germanium (100) surface, initially bare with p(2×2) buckled dimers, with 3.1 × 10¹⁴ S atoms/cm² adsorbed, reaction S(g) → S(surface), 1.28 nm² supercell by r2SCAN+rVV10 (remark: this method missed its lab check on metals; a rebuilt layer, which a real surface needn't reach) → mean differential reaction energy over the range from zero to this coverage -4.21 eV
initially bare GaN(10-10), after replacing 3.0 N per nm² by 3 Br each, reaction N(surface) + 3/2 Br2(g) → 3 Br(surface) + 1/2 N2(g), 0.99 nm² cell by rev-vdW-DF2//r2SCAN+rVV10 (remark: not checked against measurements; a rebuilt layer, which a real surface needn't reach) → mean differential reaction energy over the range from zero to this coverage -4.12 eV
initially bare α-quartz SiO2(0001), closed by siloxane bridges, after replacing 3.5 O per nm² by S, reaction O(surface) + H2S(g) → S(surface) + H2O(g), 1.44 nm² cell by r2SCAN+rVV10 (remark: not checked against measurements) → mean differential reaction energy over the range from zero to this coverage 1.43 eV, average reaction energy from 2.8 per nm² to this coverage 1.28 eV
initially clean Si(111)-(2×2) adatom–rest-atom surface after adsorption of 5.2 I atoms per nm², reaction 1/2 I2(g) → I(surface), 1.53 nm² supercell by HSE06//r2SCAN+rVV10 (remark: r2SCAN+rVV10 missed its lab check on metals; a rebuilt layer, which a real surface needn't reach) → mean differential reaction energy over the range from zero to this coverage -1.76 eV, average reaction energy from 3.9 per nm² to this coverage -1.34 eV
initially bare tetragonal SrTiO3(001), SrO-ended, after replacing 5.0 O per nm² by S, reaction O(surface) + H2S(g) → S(surface) + H2O(g), 1.21 nm² supercell by rev-vdW-DF2//r2SCAN+rVV10 (remark: not checked against measurements) → mean differential reaction energy over the range from zero to this coverage -0.66 eV, average reaction energy from 2.5 per nm² to this coverage -0.32 eV
hydroxylated cubic bixbyite Y₂O₃(111) (initial bridging OH density 3.1 nm⁻²) at an adsorbed HCl coverage of 0.5 nm⁻², reaction HCl(g) → HCl(surface, split or whole), 1.94 nm² supercell by r2SCAN+rVV10 (remark: not checked against measurements) → mean differential reaction energy over the range from zero to this coverage -2.96 eV
Br/Mo(211) with 16.5 Br atoms nm⁻² adsorbed on the originally clean surface, reaction Br(g) → Br(surface), 0.97 nm² supercell by rev-vdW-DF2//r2SCAN+rVV10 (remark: r2SCAN+rVV10 missed its lab check; a rebuilt layer, which a real surface needn't reach; r2SCAN+rVV10's magnetism here may be an artefact) → mean differential reaction energy over the range from zero to this coverage -2.74 eV
O adsorbed on clean GaAs(110), coverage 26.6 nm⁻², reaction O(g) → O(surface), 1.35 nm² supercell by HSE06//r2SCAN+rVV10 (remark: r2SCAN+rVV10 missed its lab check on metals; a rebuilt layer, which a real surface needn't reach) → mean differential reaction energy over the range from zero to this coverage -4.95 eV
initially bare CoSi2(111), ending in a Si-Co-Si trilayer, after adsorbing 16.4 S per nm², reaction S(g) → S(surface), 1.10 nm² cell by rev-vdW-DF2//r2SCAN+rVV10 (remark: not checked against measurements; a rebuilt layer, which a real surface needn't reach) → mean differential reaction energy over the range from zero to this coverage -4.06 eV
Cl/Co(0001) with 1.6 Cl atoms nm⁻² adsorbed on the originally clean surface, reaction HCl(g) → Cl(surface) + 1/2 H2(g), 0.63 nm² supercell by r2SCAN+rVV10 (remark: this method missed its lab check) → mean differential reaction energy over the range from zero to this coverage -1.73 eV
AlN(0001) carrying 0.75 F per outermost Al atom, with 3.0 N/nm² each replaced by 3 F, reaction N(surface) + 3 HF(g) → 3 F(surface) + NH3(g), 1.00 nm² supercell by RPA@PBEsol//r2SCAN+rVV10 (remark: not checked against measurements; a rebuilt layer, which a real surface needn't reach; the polar slab has an unscreened field) → mean differential reaction energy over the range from zero to this coverage -4.36 eV
initially unpassivated 4H-SiC(112̄0) with 1.9 nm⁻² adsorbed Cl, reaction 1/2 Cl2(g) → Cl(surface), 1.07 nm² supercell by HSE06//r2SCAN+rVV10 (remark: r2SCAN+rVV10 missed its lab check on metals) → mean differential reaction energy over the range from zero to this coverage -2.13 eV